2H-aluminum nitride by PBE+D2 (remark: doubtful: it includes the strain energy of another functional's geometry) => enthalpy of formation -1.53 eV per atom; vs observed: formation enthalpy -318.4 kJ/mol (wurtzite, 300 K)
Co3AlFe2 (space group P-3m1) by PET-OMat-S (machine-learned potential) => enthalpy of formation -0.25 eV per atom
HfTe2 (space group P-3m1), sheet, 1 layer by MACE-MPA-0 (machine-learned potential) (remark: doubtful: it includes the strain energy of another functional's geometry) => enthalpy of formation -0.84 eV per atom
Mg₄GeSiO₈ (space group #156) by PBE+D3 (remark: doubtful: it includes the strain energy of another functional's geometry) => enthalpy of formation -2.58 eV per atom
FeB2 (space group Pnma) by MACE-MPA-0 (machine-learned potential) => enthalpy of formation -0.24 eV per atom
Fe₅CuPd₂N₂ (space group #139) by GGA-PBE => enthalpy of formation -0.07 eV per atom
TaTiRu₂ (space group #123) by GGA-PBE => enthalpy of formation -0.52 eV per atom
SnGeSe₂ (space group #160) by r2SCAN meta-GGA (remark: doubtful: it includes the strain energy of another functional's geometry) => enthalpy of formation -0.28 eV per atom
AuSn2 (space group Pbca) by PET-OMAD-S (machine-learned potential) => enthalpy of formation -0.17 eV per atom; vs observed: formation enthalpy -10.14 kcal/mol (298.15 K)
Cd₃Zn₂S₃Se₂ (space group #160) by GGA-PBE (remark: doubtful: it includes the strain energy of another functional's geometry) => enthalpy of formation -0.65 eV per atom
LiYHfZr (space group #156) by PET-OMat-S (machine-learned potential) => enthalpy of formation 0.17 eV per atom
CuPt-ordered InAlP₂ by MACE-MPA-0 (machine-learned potential) => enthalpy of formation -0.40 eV per atom